Computed values

At the ωB97M-V without VV10//ωB97X-D3(BJ) level, gaseous SnMeI3 (name: triiodo(methyl)tin) shows a dipole moment of 2.13 D.
At the scalar-relativistic r2SCAN level, an isolated neutral Cr–Sb atom pair (lowest electronic state located, positive if the negative end points away from Sb) shows a dipole moment (0.3 Å apart) of 1.45 D, a dipole moment (0.35 Å apart) of 2.01 D, a dipole moment (0.4 Å apart) of 0.19 D, a dipole moment (0.45 Å apart) of -0.41 D, a dipole moment (0.5 Å apart) of -0.57 D and a dipole moment (0.6 Å apart) of 0.18 D.
According to ωB97X-D3(BJ), gaseous TaClI4 has a dipole moment of 0.32 D.
According to rev-vdW-DF2, gaseous Co(C9H15O2)3 (C9H15O2 has SMILES CCCCC(C(C)=O)=C(C)[O-]) (from the crystal with space group P-1, 2 formula units per primitive cell) has a dipole moment of 1.24 D, a lowest harmonic wavenumber of 7 cm-1 and a mean Co-O bond length of 1.876 Å.